{"formula": "Ba3GeS5", "sg": "Pnma", "xc": "r2SCAN and r2SCAN+rVV10", "electronic contribution to the dielectric constant": 4.97, "ε_ionic": 8.42, "refr. index": 2.23, "refractive index anisotropy (Δn)": 0.039, "reflectance in the transparent region below the gap": 0.145, "electronic polarizability α_e [Å³ per formula unit]": 33.5}
{"formula": "Rb2LiFeF6", "sg": "Fm-3m", "xc": "r2SCAN+U", "total magnetic moment per atom [μB/atom]": 0.0}